Calculated properties

When Li on Al's site in Al3Sc (Pm-3m) is calculated with optB86b-vdW on r2SCAN geometries (remark: not checked against measurements), the E_sol(Li), μ_Li = E_bulk(Li), μ_Al = E_bulk(Al) is 0.25 eV.
When aqueous-phase scission of the indium–arsenic bond in InCl2(H2O)-AsH2 (a molecular model for InAs) by HBr (microsolvated by 3 additional H2O, c(preassociated etchant) = 1 mol/L, entering ligand first adds to the metal center) is calculated with B3LYP-D4/C-PCM (remark: this method missed its lab check; the metal has fewer neighbors than in many solids, so may react far more easily than its film; the metal may hold too few waters; ωB97M-V's barriers on metals are below measured ones), the Gibbs free energy increase at 25 °C between the two points that define the ωB97M-V barrier is 45.5 kJ mol⁻¹.
When polar orthorhombic (space group No. 29, Pca2_1) HfO2 containing W on 12.5% of cation sites and compensating cation-site vacancies on 6.25% of cation sites (unstressed, one Hf26W4O64 SQS, uniform polarization inversion, polar → tetragonal → reversed polar) is calculated with r2SCAN+rVV10 (remark: the tetragonal structure is distorted), the mean anion displacement relative to the cations is 0.551 Å and the average effective charge carried by an anion during switching is -1.96 e.
When a defect pair of an O vacancy defect and the H interstitial (v_O–H_i) in α-aluminum oxide (charge -3, C1 symmetry, local vibrational mode: the highest of 3) is calculated with PBEsol at r2SCAN's lattice, the ω_harm is 1752 cm⁻¹.
When the CF3⁻ + AsH2 fragmentation channel in DEA to gaseous AsH2(CF3) is calculated with r2SCAN-D4//ωB97X-D3(BJ) (remark: not checked against measurements), the thermodynamic energy threshold E_thr at 0 K is 1.02 eV.
When a surface Si atom (bonded to Si and 2 Ge, and to Cl of the adsorbate; 0.4 Å below the adsorbate-free surface's top heavy atom) beside reacted MoO2Cl2 (split into ClMoO2 (on Ge and Si) and Cl (on Si)) on bare Si0.5Ge0.5(100) slab with surface dimers buckled in a p(2 × 2) pattern (areal coverage of 0.82 per square nanometer) is calculated with PBEsol ΔSCF on r2SCAN+rVV10 geometries (remark: its lab check passed, but had no case like this; one random arrangement of the alloy; other products may be lower), the silicon 2p3/2 ionisation energy referred to the adsorbate-free surface's vacuum level after calibration against a single measured line is 104.72 eV and the XPS chemical shift of Si 2p3/2 from the substrate component is 0.43 eV.
We ran HSE06 on r2SCAN geometries on an O atom (bonded to 1 In and 2 Zn; 3.18 Å from the defect) at an O vacancy (charge 0; the missing O was bonded to 1 In and 2 Zn; nearest metals In at 1.7 Å, Zn at 1.7 Å, Zn at 2.6 Å, In at 3.5 Å and In at 3.6 Å) in amorphous In-Zn oxide (In:Zn = 5:1) (remark: such values missed their lab check; a learned potential made the glass) and found that its C_Q (e²qQ/h) of ¹⁷O is 4.43 MHz.
We ran optB88-vdW//r2SCAN+rVV10 on the reaction MoCp2H2 → MoH(C5H5)2* + H* (MoCp2H2 = bis(cyclopentadienyl)dihydridomolybdenum) at a full inhibitor layer of (dimethylamino)trimethylsilane (bound by SiMe3(NMe2) → SiC5H14N* + ½ H2; 2.0 per nm²), less one molecule per cell, on pristine Mo(110) (1.54 nm² supercell) (remark: not checked against measurements; from a constrained structure, not a true saddle; the true top may be higher) and found that its transition-state energy referenced to the reactants at infinite separation is -2.67 eV and its increase in TS energy caused by the inhibitor, relative to the uninhibited surface, each at its best site is 0.08 eV.
We ran r2SCAN+rVV10 with spin–orbit coupling on Mn on W's site in free-standing monolayer 2H-WSe2 (remark: such values missed their lab check) and found that its transition level ε(-2/-1) measured from the VBM is 1.92 eV, its transition level ε(-2/-1) measured down from the CBM is -0.51 eV and its vacuum-referenced (-1/-2) charge transition level is -3.17 eV.
We ran PBE0-D3(BJ)/SMD//B3LYP-D4 on the aqueous cleavage of the B-N bond of B(OH)2-NHBH2 (a cluster model of boron nitride) by water (associative pathway in pure water, 3 extra explicit H2O) (remark: this method missed its lab check; a lower path may exist) and found that its Δ‡G at 25 °C (greatest increase from the reactants or any preceding local minimum) is 99.0 kJ mol⁻¹ and its log10 of the reaction rate per bond in 1/s from the Eyring equation for pure water at 25 °C is -4.6.
We ran PBEsol on tetragonal (P42/nmc) ZrO2 with Si on 3.12% of the cation sites and uncompensated vacancies on 1.56% of the O sites (stress-free, one quasi-random Zr31SiO63 cell) (remark: the same calculation in r2SCAN+rVV10 missed its lab check) and found that its total energy difference with respect to the polar Pca2_1 polymorph is -2.4 meV per formula unit.
We ran r2SCAN+rVV10 on rutile TiO2 with 2 La for Ti and 1 W for Ti in 8 formula units (lowest arrangement found, stress-free, space group P1) (remark: not checked against measurements; the rutile cell is partly reconstructed) and found that its ECoN(Ti) is 4.6, its maximum atomic displacement of Ti relative to its ideal position is 0.77 Å, its avg. bond distance for W is 1.901 Å, its minimum W bond distance d_min is 1.782 Å, its ECoN(W) is 5.6 and its maximum atomic displacement of W relative to its ideal position is 0.18 Å.
When MoCl5 adsorbed on a full inhibitor layer of butylphosphonic acid (bound by BuPO3H2 → PC4H10O3* + ½ H2; 5.4 per nm²), less one molecule per cell, on bare Cu(111) (1.48 nm² cell) is calculated with r2SCAN+rVV10 (remark: the adsorbed precursor is ionized, so this holds only at about one per cell; the reference layer relaxed to a lower form), the closest Cl···H contact, Cl of the molecule to H of an inhibitor is 2.59 Å, the precursor Mo height above the top non-hydrogen atom of the undisturbed layer is 0.6 Å and the net molecular charge in the adsorbed state (Bader partitioning) is -0.69 e.
We ran transition-state theory on HSE06-D3(BJ)//r2SCAN+rVV10 on the reaction O-[C3H9Si]* + HfCl4 → O-HfCl3* + [C3H9Si]Cl at a full inhibitor layer of (dimethylamino)trimethylsilane (bound by SiMe3(NMe2) + H* → SiC3H9* + C2H7N; 2.7 per nm²), less one molecule per cell, on amorphous MoO3 with 4.1 OH per nm² (a model of molybdenum's native oxide) (1.46 nm² cell, gas at 10 Pa) (remark: not checked against measurements; one patch of a glass that a learned potential made; with estimated vibrations) and found that its log10(r_net / s⁻¹) per site at 150 °C, competing reactions neglected is -8.2, its log10(r_net / s⁻¹) per site at 250 °C, competing reactions neglected is -6.5 and its log10(r_net / s⁻¹) per site at 350 °C, competing reactions neglected is -5.5.
We ran PBE0-D3(BJ) on the gas-phase reaction Al(C2H5)2(EtCp) → Al(C2H5)2(CH3) + cyclo[C(CH2)CHCHCHCH] (remark: a bond opens before this saddle, over an unknown barrier) and found that its magnitude of the imaginary frequency at the transition state is 374 cm⁻¹, its breaking C–C bond length in the transition state is 2.179 Å, its transition-state Al–C bond length for the bond being broken is 2.211 Å and its r(Al···C) of the newly forming bond in the transition structure is 2.139 Å.
When hydroxylated anatase TiO2(001) [4.7 terminal OH nm⁻², 0.8 OH nm⁻² → Br] (1.28 nm² surface cell) is calculated with r2SCAN+rVV10 (remark: a rebuilt layer, which a real surface needn't reach; from a provisional projection), the mean Br-Ti ICOHP for added Br bonded to 1 Ti is -3.41 eV and the mean ICOBI per Br–Ti bond, added Br with 1 Ti neighbors is 0.74.
When the reaction WH2Cp2* + H* → WH2(Cp)* + CpH* on W(110) is calculated with RPBE//rev-vdW-DF2 (remark: the barrier may be far too high, as the path may not begin at the reactant's lowest pose; only an estimate, as no saddle converged), the ΔE‡ from the separately adsorbed reactants is 1.61 eV.
We ran DD-RSH-CAM on a S substitutional on O (S_O) in disilicon dinitride oxide (Cmc21, No. 36) and found that its nearest-neighbor S-N distance (charge state +2) is 1.86 Å, its S dopant offset from the lattice site at q = +2 is 1.29 Å, its nearest-neighbor S-Si distance (charge state +1) is 2.17 Å, its S dopant offset from the lattice site at q = +1 is 0.81 Å, its nearest-neighbor S-Si distance (charge state 0) is 2.08 Å and its S dopant offset from the lattice site at q = 0 is 0.77 Å.
We ran HSE06+D3(BJ)//r2SCAN+rVV10 on manganese cluster (n = 6) on a monolayer MoS2 support (lowest total energy among the structures sampled, no cluster-surface reaction) (remark: the same calculation in r2SCAN+rVV10 missed its lab check; rests on an intact structure that is metastable against reacting with the surface) and found that its fragmentation energy, N → 4 + 2 atoms, both fragments adsorbed is 1.41 eV.
We ran r2SCAN-D4//ωB97X-D3(BJ) on the gas-phase ion-pair formation e⁻ + AlH2(NMe2) → AlH2⁺ + NMe2⁻ + e⁻ (remark: not checked against measurements) and found that its thermodynamic energy threshold E_thr at 0 K is 10.65 eV.
We ran r2SCAN-D4//ωB97X-D3(BJ) on the reaction RhH(PF3)2(g) + e⁻ → Rh(PF3)2⁻(g) + H(g) (remark: not checked against measurements) and found that its thermodynamic energy threshold E_thr at 0 K is 0.23 eV.
We ran PBE0-D3(BJ)//ωB97X-D3(BJ) on the gas-phase dissociative electron attachment e⁻ + OsF6 → OsF5 + F⁻ (remark: not checked against measurements) and found that its thermodynamic energy threshold E_thr at 0 K is 0.17 eV.
When an In atom (neighbours O at 2.04, 2.06, 2.13, 2.20 and 2.23 Å; nearest metal Ga at 2.86 Å; 3.81 Å from the defect) at an O vacancy (charge +1; the missing O was bonded to 2 In and 2 Ga; nearest metals Ga at 1.9 Å, In at 2.1 Å, Ga at 2.5 Å, In at 2.6 Å and Ga at 3.4 Å) in amorphous InGaZnO4 of low density (5.53 g/cm³) is calculated with r2SCAN (remark: a learned potential made the glass; this form is never the stable one in HSE06), the s-like net spin within the atom's PAW radius is 0.002 electrons, the atomic p spin population (PAW sphere) is 0.000 electrons and the atomic d spin population ρd within the PAW radius is 0.000 electrons.
We ran PBE0-D3(BJ)//ωB97X-D3(BJ) on the gas-phase dissociative electron attachment e⁻ + nPrNH2 → CH3CH2CHNH2⁻ + H (parent molecule: propylamine) (remark: not checked against measurements) and found that its thermodynamic energy threshold E_thr at 0 K is 4.16 eV.
We ran r2SCAN-D4//ωB97X-D3(BJ) on the gas-phase protolysis Ni(tmeda)Cl2 + HI → Ni(tmeda)ClI + HCl (tmeda: tetramethylethylenediamine) (remark: the same calculation in ωB97M-V missed its lab check on transition metals' reaction enthalpies) and found that its reaction enthalpy ΔHr (298 K) is -15.1 kJ mol⁻¹.
When the gas-phase dissociation WCl5(NCMe) → WCl4(NCMe) + Cl (NCMe: acetonitrile) is calculated with ωB97M-V//ωB97X-D3(BJ) (remark: not checked against measurements), the bond strength (BDE, 0 K) is 2.45 eV.
When diffusion of the Cu vacancy along the (211) twin boundary in θ-CuAl2 is calculated with RPBE (remark: not checked against measurements), the migration barrier along [01-1] is 0.67 eV, the in-plane hopping barrier perpendicular to [01-1] is 0.67 eV, the excess migration barrier over bulk for the easiest direction is 0.01 eV and the migration barrier in the easiest direction minus the bulk's, plus the segregation energy is -0.29 eV.
We ran HSE06 on r2SCAN+rVV10 geometries on polar orthorhombic (Pca21) ZrO2 with Sm on 6.25% of the cation sites and compensating vacancies on 1.56% of the O sites (stress-free, one quasi-random Zr30Sm2O63 cell, uniform polarization reversal through the tetragonal structure) (remark: not checked against measurements) and found that its polarisation switching barrier is 34.9 meV per formula unit.
When a single Ru atom adsorbed on a pseudomorphic Nb bilayer on Ta(110) is calculated with PBEsol (remark: not checked against measurements; the added element's arrangement is assumed), the hopping diffusion barrier E_hop along the lowest-barrier direction is 0.491 eV.
When the elementary step SiHN(CH3)2(ad) → N(CH3)2(ad) + SiH(ad) on TiSi(210) terminated by Si atoms (axis order b < c < a) is calculated with harmonic transition-state theory on optB88-vdW//rev-vdW-DF2 (remark: the same calculation in rev-vdW-DF2 missed its lab check on barriers), the 200 °C forward rate constant, log10(k/s⁻¹) is 4.0, the 300 °C forward rate constant, log10(k/s⁻¹) is 5.7, the 400 °C forward rate constant, log10(k/s⁻¹) is 7.0 and the 300 °C reverse rate constant per site at unit coverages, log10(k/s⁻¹) is 10.4.
When the alternating A- and B-type close-packed steps on the (0001) surface of titanium (P63/mmc, No. 194) (average of the two alternating single-layer steps on the unreconstructed stepped (01-19) surface with 11.3 Å wide terraces) is calculated with r2SCAN+rVV10 on rescaled PBEsol geometries (remark: run without spin, though a magnetic state lies lower; such dipoles came out smaller than the few measured ones), the dipole moment per step-edge period μ_step (positive for a work function decrease) is 0.418 D.
We ran rev-vdW-DF2//r2SCAN+rVV10 on the reaction N-H* + Hf(OtBu)4 → N-Hf(OtBu)3* + tBuOH (Hf(OtBu)4 = tetrakis(tert-butoxo)hafnium) at a full inhibitor layer of acetic acid (bound by AcOH + NH2* → C2H3O2* + NH3; 4.3 per nm²) on amorphous Si3N4 with 4.3 NH2 and 4.3 NH per 100 Å² of surface (1.16 nm² supercell) (remark: not checked against measurements; its edge-sharing tetrahedra may be unusually reactive; one patch of a glass that a learned potential made; the slab has a lower form) and found that its net reaction energy with reactants and products at infinite separation is 1.46 eV.